Calculated properties

[r2SCAN+rVV10] Cl8 Mn3 (P2): crystal density = 3.04 g/cm³, energy relative to the most stable decomposition products = 37 meV/atom, atomisation energy per atom = 3.35 eV/atom
[r²SCAN] Al1 Ba1 Nb1 O6 Pb1 (F-43m): V/N = 12.4 Å³ per atom
[r²SCAN] InBO2 (P63/m): crystal density = 2.97 g/cm³, energy relative to the most stable decomposition products = 96 meV/atom, atomisation energy per atom = 5.48 eV/atom
[r²SCAN] P3 Sr1 (C2/m): crystal density = 3.36 g/cm³, energy relative to the most stable decomposition products = -30 meV/atom, atomisation energy per atom = 3.77 eV/atom